Q: What does ωB97M-V/C-PCM//B3LYP-D4 give for aqueous H₃PO₄ cleavage of the B-N bond of the B(NH₂)(OH)-NHB(NH₂)₂ cluster, a model of boron nitride (explicit solvation by 3 further H2O, 1 mol dm⁻³ etchant, associative mechanism as an alternative to the lowest route found) (remark: this method missed its lab check)?
A: The activation free energy at 25 °C (largest rise from the reactants or any earlier minimum) is 49.7 kJ mol⁻¹.

Task: estimate the LAK on r²SCAN geometries result for an O atom (bonded to 4 In; to 3 In without the defect; 3.92 Å from the defect) at an O vacancy holding one H (charge +1; as H on metal; the missing O was bonded to 3 In; nearest metals In at 2.1 Å, In at 2.2 Å, In at 2.9 Å, In at 3.7 Å and In at 3.7 Å) in amorphous In-Ga-Zn-O (In:Ga:Zn = 4:1:1) (remark: such values missed their lab check; a learned potential made the glass).
Answer: ¹⁷O quadrupole coupling C_Q (eQV_zz/h) -1.54 MHz

Task: estimate the r²SCAN+rVV10 on rescaled PBEsol geometries result for the step along [1-10] on the (110) surface of WSi2 (C11b structure, unreconstructed, one layer high, from the vicinal (2 2 -1) surface with terraces 15.6 Å wide, lowest-energy edge termination in PBEsol at midway chemical potentials, whose least coordinated atom is Si with 5 neighbours, with 1 more Si atom per period than the crystal and its terraces would have) (remark: this method missed its lab check; not converged with the slab's thickness or the k-mesh).
Answer: step energy per repeat unit at the midpoint of the pure-element chemical potential limits 2 meV and formation energy per unit length of step edge (chemical potentials centered between the pure-element bounds) 0.4 meV/Å

Q: What does HISS give for a Si dangling bond (backed by two O and one Si) with added Br near the interface of SiO2 on Si(110) (1.4 Å into the a-SiO₂ from interface 1) (remark: one site in one model; the site was built around H, so may be tight; a lower structure may be missing; not checked against measurements)?
A: The reaction energy ΔE for passivation with a reservoir of Br₂ molecules (Fermi level in the middle of the silicon band gap, negative when exothermic) is -2.10 eV and the energy of the passivation reaction consuming HBr and liberating 1/2 H₂, for a Fermi level in the middle of the Si gap (negative values exothermic) is -1.53 eV.

Q: What does rev-vdW-DF2 on r²SCAN+rVV10 geometries give for the reaction Nb-O + H2 → Nb-H + H-O of one molecule with one Nb-O bond in Nb₂O₅ (amorphous) (for one 3.99 Å Nb–O bond chosen for its low-energy transition state, attacked Nb coordinated by 6 O, leaving O by 2 Nb, Nb–O–Nb angles 55° and 167° to that bond) (remark: the same calculation in r2SCAN+rVV10 missed its lab check on reaction energies; a learned potential made the glass; other bonds change too; the search is unsure in glasses with a metal; reducing the cations instead may be far more favourable; the attacked bond doesn't fully break; counted from a lower form of the glass)?
A: The reaction energy ΔE referenced to the isolated molecule and the bare glass, negative if favorable is 0.41 eV.

Q: What does PBEsol ΔSCF on r²SCAN+rVV10 geometries give for a surface O atom (bonded to H and Si, and to Al of the adsorbate; donating an H bond to Cl; 0.3 Å above the adsorbate-free surface's top heavy atom) beside intact adsorbed [AlMe2Cl]2 on α-cristobalite SiO₂(101) with 4.9 Q³ silanols/nm² (0.61 nm⁻² coverage) (remark: its lab check passed, but had no case like this; partly dissociated, with a bond stretched by over 18%)?
A: The binding energy E_b of the oxygen 1s level with respect to the vacuum level of the surface without adsorbates (calibrated to one measured line) is 539.25 eV and the XPS chemical shift of O 1s from the substrate component is 1.30 eV.

Task: estimate the PBEsol ΔSCF on r²SCAN geometries result for a Mg–As defect pair (MgC–AsC) in carbon (space group Fd3̄m, No. 227) (charge -1, atom: As with 3 C at 1.82 Å and 1 Mg at 2.16 Å, part of the defect) (remark: such values missed their lab check; one k-point can split like atoms by about 0.3 eV).
Answer: ΔE_B(As 3d) relative to As_C (q = +1) -4.20 eV

Q: What does rev-vdW-DF2 give for the reaction Cu(iPr-amd)* → Cu(CH3CH(CH2)NC(CH3)NCH(CH3)CH3)* + H* on Al-terminated θ-CuAl2(001) precovered with 2.7 CH3CH(CH2)CH3 per nm² (1.83 nm² cell, iPr-amd: N,N'-diisopropylacetamidinate) (remark: this method missed its lab check on clean surfaces' barriers; the surface itself rearranges; the layer rearranges into a lower form than its reference; counts from the reactant's rearranged layer; the search may have missed a lower arrangement of the layer)?
A: The activation energy from the adsorbed reactant is 1.79 eV.

Q: What does PBEsol give for tetragonal (P42/nmc) Hf0.25Zr0.75O2 with La on 12.5% of the cation sites and compensating vacancies on 3.12% of the O sites (stress-free, one quasi-random Zr21Hf7La4O62 cell) (remark: not checked against measurements; the tetragonal cell is distorted, and is tetragonal only on average)?
A: The shortest axis of the pseudocubic unit cell is 5.153 angstrom, the intermediate pseudocubic lattice parameter is 5.164 angstrom and the largest pseudocubic lattice parameter is 5.169 angstrom.

Task: estimate the ωB97X-D3(BJ) result for the gas-phase abstraction MoH2(EtCp)2 + OH → MoH2(cyclo[C(CHCH3)CHCHCHCH])(EtCp) + H2O.
Answer: R_C–H (reacting bond in reactant 1) 1.10 angstrom, Mayer bond index for the C-H bond that reacts in the first reactant 0.94, Mo Hirshfeld charge (first reactant) 0.35 e and Hirshfeld atomic charge of the carbon at the reaction centre in the first reactant -0.07 e

Task: estimate the r²SCAN+rVV10 result for the reaction Zn-O + HCl → Zn-Cl + H-O of one molecule with one Zn-O bond in InGaZnO₄ (amorphous) (Zn–O scission at a site chosen as representative, 1.95 Å bond, target Zn bound to 4 O, leaving-group O shared by 2 Zn and 2 In at 93°, 93° and 127° to the cleaved bond) (remark: this method missed its lab check on reaction energies; a learned potential made the glass; other bonds change too; the search is unsure in glasses with a metal; the molecule falls apart with no barrier; the attacked bond doesn't fully break).
Answer: reaction energy ΔE referenced to the isolated molecule and the bare glass, negative if favorable 1.13 eV

Task: estimate the PBEsol with a finer k-mesh on r²SCAN+rVV10 geometries result for a short-circuited RhAl(110)/ZrO₂(001)/RhAl(110) capacitor with a ferroelectric Pca2_1 film (8 cation planes thick, CsCl-type RhAl strained to fit the film, abrupt single-domain model, polarization counted from cubic fluorite, polarized from bottom to top, with one O moved from the film's outermost layer into the electrode at the top interface, one per 80 Å², neutral cell) (remark: the same calculation in r2SCAN+rVV10 missed its lab check; an electrode reconstructed; the defect may be spread over several sites; includes a slide or shear of the stack).
Answer: film-to-electrode O transfer energy ΔE 2.70 eV

Task: estimate the TASK result for Si on Hf's site near the interface of amorphous HfO2 on amorphous SiO2 (0.3 Å into the amorphous HfO2 from interface 2, at a site bonded to 7 O) (remark: one site in one model; a metastable level in HSE06; the glass itself may hold the carrier; not converged with the cell's size; the same calculation in HSE06 missed its lab check).
Answer: ε(0/-1) − E_VBM, a-HfO₂ 4.90 eV and ε(-1/-2) − E_VBM, a-HfO₂ 4.83 eV

Task: estimate the r²SCAN+rVV10 result for a top Sc atom (originally bonded to 6 F) carrying 1 OCH3 (the surface has 1 F fewer) on six-coordinated surface site of ScF₃(100) (1.62 nm² supercell).
Answer: atomic charge of Sc from Bader analysis 2.25 e, sum of the Bader charges of the ligands -0.65 e, displacement of the Sc atom toward the vacuum -0.34 angstrom, shortest surface bond of the Sc atom 2.02 angstrom and remaining surface coordination of the Sc atom, ligands excluded 5

Q: What does HISS give for a Si dangling bond (backed by two Si and one O) with added SH near the interface of SiO2 on Si0.75Ge0.25(001) strained to Si (within Si₀.₇₅Ge₀.₂₅, 0.8 Å from interface no. 2) (remark: one site in one model; shallow levels aren't counted; a lower structure may be missing)?
A: The defect charge q stable over the whole Si₀.₇₅Ge₀.₂₅ bandgap is 0.00 e.

Task: estimate the r2SCAN result for an O atom (bonded to 4 Zn; 3.57 Å from the defect) at interstitial H (charge -1; as H on metal; nearest metals Zn at 1.6 Å, Zn at 1.8 Å, Zn at 3.0 Å, Zn at 3.0 Å and Zn at 3.2 Å) in amorphous ternary oxide containing gallium and zinc in a mole ratio of 1 to 5 (remark: such values missed their lab check; a learned potential made the glass; usually not the lowest form at this charge).
Answer: ¹⁷O quadrupole coupling C_Q (eQV_zz/h) 2.57 MHz and quadrupole asymmetry parameter η 0.87

Task: estimate the r²SCAN+rVV10 result for the MoN(0001)/w-Zn₀.₆₇Mg₀.₃₃O(0001)/MoN(0001) junction in short circuit with N termination of both electrodes (8 cation planes thick, ordered alloy with zigzag chains of the rarer cation, NiAs-type MoN strained to fit the film, abrupt single-domain model, at the interface that the polarization points away from) (remark: not checked against measurements; an electrode reconstructed).
Answer: interfacial Mg–N contact density (Mg in the film, N in the electrode) 3.7 per nm², min. contact length (film Mg to electrode N) 2.41 angstrom and mean contact distance between the film's magnesium and the electrode's nitrogen atoms 2.41 angstrom

Q: What does r2SCAN give for an ordered alloy with Mo substituting for 1 of 16 W atoms in tungsten (space group Im3̄m, No. 229) (charge-neutral W₁₅Mo cell with Pm-3m symmetry, uniaxial tensile loading along [100], all other stress components relaxed to zero)?
A: The relative change in volume ΔV/V_0 under 1% tensile strain is 0.5 %, the relative change in volume ΔV/V_0 under 2.5% tensile strain is 1.1 %, the relative change in volume ΔV/V_0 under 5% tensile strain is 2.2 %, the relative change in volume ΔV/V_0 under 7.5% tensile strain is 3.3 %, the relative change in volume ΔV/V_0 under 10% tensile strain is 4.2 % and the relative change in volume ΔV/V_0 under 12.5% tensile strain is 4.7 %.

Task: estimate the r2SCAN result for a Ga atom (neighbours O at 1.83, 1.83 and 1.94 Å; H at 1.60 Å; nearest metal Zn at 2.80 Å; 1.6 Å from the defect) at an O vacancy holding one H (charge +1; as H on metal; the missing O was bonded to 2 Ga and 2 Zn; nearest metals Ga at 2.2 Å, Zn at 2.4 Å, Ga at 2.4 Å, Zn at 2.6 Å and Ga at 3.5 Å) in amorphous ternary oxide containing gallium and zinc in a mole ratio of 2 to 1 (remark: not checked against measurements; a learned potential made the glass; without the cell's charged background, about 0.2 eV higher per unit of positive charge; with the core hole its sign may differ).
Answer: initial-state Ga 1s core-level shift (CLS) from the mean Ga binding energy in the defect-free film 0.18 eV and initial-state Ga 1s core-level binding energy shift relative to the same atom in the defect-free structure 0.07 eV

Q: What does RPBE-D3//r²SCAN+rVV10 give for SiMe3(NMe2) adsorbed on AlN(0001), with OH on three in four of the top Al atoms and H2O on the rest (coverage 1.00 per nm², intact) (remark: not checked against measurements; the slab has an unscreened polarization field; the surface is metastable, as it has a lower form)?
A: The E_slab+ads − E_slab − E_ads,free is -0.65 eV.

Q: What does LAK with a full core hole on r²SCAN geometries give for an O atom (neighbours Ga at 1.84 Å (which has 4 O), Zn at 2.14 Å (6 O), In at 2.27 Å (5 O), In at 2.31 Å (6 O); 3.29 Å from the defect) at an O vacancy (charge +2; the missing O was bonded to 2 In, 1 Ga and 1 Zn; nearest metals Zn at 2.5 Å, In at 2.8 Å, Ga at 2.8 Å, In at 3.3 Å and In at 3.5 Å) in amorphous In-Ga-Zn oxide (In:Ga:Zn = 3:2:1) (1 eV broadening, energy scale calibrated to ZnO's measured peak) (remark: not checked against measurements; a learned potential made the glass; includes a lasting rearrangement of the glass)?
A: The O K-edge σ_abs at peak 1 of 3 is 1.05 Mb, the O K-edge XAS peak cross-section (peak 2 of 3) is 0.54 Mb and the O K-edge XANES peak cross-section (peak 3 of 3) is 0.75 Mb.

Task: estimate the RPBE on r²SCAN geometries result for Sb diffusion by exchange with a vacancy in dinickel silicide (space group Pnma, No. 62) (solute Sb substituted for Ni plus an Ni vacancy as the starting pair, whose minimum-energy configuration has Sb on the Si site, b < a < c, rich conditions bounded by the pure elements or by vacancies forming spontaneously, ignoring competing phases) (remark: the same calculation in r2SCAN missed its lab check; an upper bound; diffusion in real samples may be far faster).
Answer: E_a for diffusion, equilibrium c_v, Ni-rich 1.79 eV and E_a for diffusion, equilibrium c_v, Si-rich 1.01 eV

Q: What does r2SCAN give for Sn migration by the interstitial mechanism in TaB2 (space group P6/mmm)?
A: The Bader atomic charge of tin in the transition-state configuration is 0.43 e, the μ(Sn) at the transition state is 0 μ_B, the relaxation volume ΔV_rel at the transition state is 34.1 Å3, the d_min(Sn-B) at the TS is 2.31 angstrom and the d_min(Sn-Ta) at the TS is 2.57 angstrom.

Task: estimate the r2SCAN result for a Ga atom (neighbours O at 1.83, 1.87, 1.88 and 2.03 Å; nearest metal Zn at 2.89 Å; 2.4 Å from the defect) at interstitial H (charge +1; as a hydroxyl; nearest metals Ga at 2.4 Å, Ga at 2.4 Å, Zn at 2.5 Å, Zn at 2.6 Å and Zn at 2.9 Å) in amorphous ternary oxide containing gallium and zinc in a mole ratio of 1 to 1 (remark: not checked against measurements; a learned potential made the glass; without the cell's charged background, about 0.2 eV higher per unit of positive charge; with the core hole its sign may differ).
Answer: initial-state Ga 1s core-level shift (CLS) from the mean Ga binding energy in the defect-free film 0.61 eV and initial-state Ga 1s core-level binding energy shift relative to the same atom in the defect-free structure 0.70 eV